First-principles data

With optB88-vdW//r2SCAN+rVV10, we obtain for the reaction O-H* + HfI4 → O-HfI3* + HI at a full inhibitor layer of acetic acid (bound by AcOH + OH* → C2H3O2* + H2O; 3.4 per nm²), less one molecule per cell, on non-crystalline SiO2 with 4.1 surface OH groups per square nanometer (cell footprint 1.45 nm²) (remark: not checked against measurements; one patch of a glass that a learned potential made; the separated products may be too high; the slab has a lower form) a reaction energy (from the separated reactants to the separated products) of -0.99 eV.
With GGA-PBEsol, we obtain for Ruddlesden-Popper-type Sr3Ti2O7 ((001) film at +2% biaxial strain, space group Cmc21, the ideal Ruddlesden-Popper cell's axes a ≤ b) (remark: the same calculation in PBEsol on the r2SCAN+rVV10 structure missed its lab check; functionals give different space groups) an optical permittivity along a of 5.27, an optical permittivity along b of 5.27 and an optical permittivity along c of 5.21.
Calculations on Al impurity at the (10-13) symmetric tilt boundary with [1-210] tilt axis in hexagonal close-packed Ru (replacing Ru at the most open boundary site, coverage of one solute atom per 0.67 nm²) with r²SCAN (remark: this method missed its lab check) yield a segregation energy from a substitutional site in bulk Ru (negative if bound) of -0.34 eV.
Calculations on SiCl3N(CH3)2* dissociation to SiCl2N(CH3)2* and Cl* on C54-phase TiSi2(131) with mixed Si/Ti termination (indexed with a < b < c) with r2SCAN+rVV10//rev-vdW-DF2 (remark: not checked against measurements) yield a reaction energy (each species adsorbed separately) of -2.08 eV.
Calculations on the gas-phase dissociative electron attachment e⁻ + Cp → C5H4 (SMILES [C]1C=CC=C1) + H⁻ (parent molecule: cyclopentadienyl radical) with r2SCAN-D4//ωB97X-D3(BJ) (remark: not checked against measurements) yield a thermochemical threshold energy at 0 K of 3.97 eV.
Calculations on gaseous Co(NO)⁺ (cation of: nitrosylcobalt) with ωB97M-V//ωB97X-D3(BJ) (remark: spin-contaminated) yield a ground-state spin multiplicity of 2.
With r2SCAN+rVV10, we obtain for Sn/Ir(111) surface alloy with 0.25 ML Sn in the top layer (remark: the program warned about an electronic state; the added element's arrangement is assumed) a work function of 4.88 eV.
With transition-state theory on r2SCAN+rVV10, we obtain for the reaction HBpin → C6H12BO2* + H* (by C-H scission; HBpin = pinacolborane) on clean Mo(110) surface (supercell area 1.12 nm², p_gas = 10 Pa) (remark: this method missed its lab check on sticking probabilities; with estimated vibrations) a log10 of the prefactor of the reaction from the adsorbed state in s⁻¹ (250 °C) of 13.4 and a log10 of the rate constant of the reaction from the adsorbed state in s⁻¹ (250 °C) of 7.5.
With HSE06 ΔSCF on r2SCAN+rVV10 geometries, we obtain for an O atom (in C2H5O3Zn; bonded to O and Zn) of the adsorbed product of the step O-ZnEt* + O3 → O-Zn(OOOEt)* (earlier: ZnEt2 binds at O-H and loses Et as C2H6) on hydroxylated wurtzite ZnO(0001) surface with 5.6 OH per nm² in bridge sites (coverage = 0.92/nm2) (remark: not checked against measurements; the slab has an unscreened polarization field; the product may have lower forms) a core-level O 1s binding-energy shift (relative to O bonded to O in gaseous O3) of -6.62 eV.
Calculations on the Ga(Si)-Zn(Si) complex in diamond cubic Si (ground-state structure at each charge state q) with r²SCAN yield a lowest principal value of the elastic dipole (positive if it expands the crystal) (charge 0) of -2.5 eV, a middle principal value of the elastic dipole (positive if it expands the crystal) (charge 0) of 4.0 eV and a highest principal value of the elastic dipole (positive if it expands the crystal) (charge 0) of 10.7 eV.
Calculations on MoOI2 on Si-terminated tetragonal MoSi2(112) with r2SCAN+rVV10//rev-vdW-DF2 (remark: the same calculation in rev-vdW-DF2 missed its lab check; some starts fell apart, so it may be short-lived) yield an adsorption energy (negative if bound) of -4.83 eV and a formation energy (against Mo(s), HI(g), H2O(g) and H2(g)) of -4.03 eV.
Calculations on monoclinic (P21/c) ZrO2 with Ba on 6.25% of the cation sites and compensating vacancies on 3.12% of the O sites (stress-free, one quasi-random Zr30Ba2O62 cell) with r2SCAN+rVV10 (remark: not checked against measurements) yield a Hill bulk modulus of 149 GPa and a Hill shear modulus of 86 GPa.
Calculations on germanium-doped ZrO2 in the polar Pca2_1 phase, Ge on 6.25% of cation sites (biaxially strained (+1%) (111) film, single Zr30Ge2O64 SQS, coherent polarization reversal, O-crossing path through Pbcm (cation planes traversed)) with LDA (remark: not checked against measurements) yield a switching barrier of 159.1 meV per formula unit, an energy of the reversed state relative to the start, with the dopants left in place of 5.9 meV per formula unit and a spontaneous polarization (half the charge switched along c) of 76.9 μC/cm².
With HSE06 on r2SCAN geometries, we obtain for a Zn atom (neighbours O at 1.90, 1.95 and 1.99 Å; nearest metal Zn at 2.67 Å; 1.75 Å from the defect) with the most spin in its sphere at an O vacancy (charge +1; the missing O was bonded to 4 Zn; nearest metals Zn at 1.7 Å, Zn at 1.7 Å, Zn at 2.2 Å, Zn at 3.2 Å and Zn at 3.3 Å) in amorphous Ga-Zn oxide (Ga:Zn = 1:2) (remark: a learned potential made the glass; the structure isn't a minimum in HSE06; this form is never the stable one in HSE06) a net s spin on the atom (in its PAW sphere) of 0.070 electrons, a net p spin on the atom (in its PAW sphere) of 0.073 electrons and a net d spin on the atom (in its PAW sphere) of 0.005 electrons.
Calculations on the As(Si)-O(C) complex in 4H-SiC (P63mc, no. 186) (4H polytype, charge +1, on the C site with 4 Si at 1.88 to 1.90 Å and the Si site with 4 C at 1.88 to 1.89 Å, atom: O with 3 Si at 1.78 to 1.83 Å, part of the defect) with r²SCAN yield a Bader charge of O (ground state) of -1.71 e.
Calculations on Ga–O bond cleavage in Ga(OH)2(H2O)-OGa(OH)2(H2O) (a cluster model of Ga2O3) by H2PO4⁻ in aqueous solution (1 M etchant, 3 more waters treated explicitly, bond from the metal to the incoming group forms first) with ωB97M-V/SMD//B3LYP-D4 (remark: this method missed its lab check; includes the metal's uptake of water; the metal may hold too few waters; forms with a further bridge, which can be much lower, were left out) yield a Gibbs energy of the reactant complex relative to the separated reactants (25 °C) of -18.7 kJ/mol, a Gibbs energy of the first transition state relative to the separated reactants (Ga-O forms, 25 °C) of 3.3 kJ/mol, a Gibbs energy of the intermediate relative to the separated reactants (with the bond whole and a new group other than water on the metal, 25 °C) of -37.4 kJ/mol, a Gibbs energy of the second transition state relative to the separated reactants (Ga-O breaks, 25 °C) of -15.2 kJ/mol and a Gibbs energy of the product complex relative to the separated reactants (25 °C) of -18.4 kJ/mol.